First-principles data

At the MACE-MPA-0 (machine-learned potential) level, weberite-type Gd3NbO7 [C2221] shows a mean atomic volume of 14.2 Å3/atom. According to HSE, NaMnAs [P4/nmm] (under 4.5 GPa pressure) (remark: doubtful: it relaxed to a cell whose proportions differ from the given one's by over 8%) has a computed band gap E_g of 0.00 eV. According to GGA-PBEsol, Ba2SO [C2/m] (P2/m chemical order, 25% hetero-pairs) (remark: doubtful: a label or description may not fit the structure that was computed) has a configurational energy (Pnnm ordering taken as zero) of -25.70 meV atom⁻¹. According to r²SCAN, Mg4Hg3S6Se [R3m] has a formation enthalpy of -1.00 eV per atom. According to PET-OMat-S (machine-learned potential), Y2Ga4AlInN8 [Amm2] has a mean atomic volume of 13.6 Å3/atom. According to GGA-PBEsol, Cu2CdSnS3Se [Cm] (Cm order with 67% unlike pairs) has a mean atomic volume of 21.5 Å3/atom. According to rev-vdW-DF2, ZrMo3Se2Te6 [P3m1] has a mean atomic volume of 25.1 Å3/atom. At the SevenNet-0 (machine-learned potential) level, TiLiAu [I4mm] (remark: not the ground state; without LO-TO splitting) shows a maximum zone-center phonon frequency (no LO-TO splitting) of 376 cm-1.